First-principles data

Ag5Pb2O6 (space group P-31m), As substituting for Pb, 25% As / DFT-PBE / cell parameter a: 6.059 Å / c: 6.277 Å / doped-site bond distance d<sub>avg</sub>, averaged over the 6 nearest neighbours: 1.908 Å
Nb6GaGe (space group Pm-3) / MACE-MPA-0 (machine-learned potential) / mixing enthalpy with respect to Pm-3n Nb<sub>3</sub>Ge and Pm-3n Nb<sub>3</sub>Ga: 0.700 meV per atom
A15 Mo<sub>3</sub>Si, neutral Mo vacancy (V<sub>Mo</sub>), 32-atom cell, Si-rich / PET-OMat-S (machine-learned potential) / ΔE<sub>f</sub>: 1.96 eV
ZrLiSiP (space group No. 129) / DFT (LDA) / cell parameter a: 3.537 Å / c: 9.594 Å
delafossite AgInO2 (space group R-3m), neutral Ag vacancy, 28-atom cell, from the pure elements / DFT-PBE / ΔE<sub>f</sub>: 1.38 eV
3R-MoS<sub>2</sub> / DFT (LDA) / theoretical band gap: 0.72 eV
Ga5Al3As8 (space group P3m1), neutral Ga vacancy (site 4 of 5), 48-atom cell / DFT-PBE (remark: doubtful: the moment doesn't fit the electron count, so bands are partly filled on this k-mesh) / theoretical energy of the lowest unoccupied state relative to the highest occupied state: 0.000 eV
CoSb<sub>2</sub>Te<sub>4</sub> (space group No. 166), two-dimensional crystal, 1 layer / optB88-vdW / theoretical band gap: 0.00 eV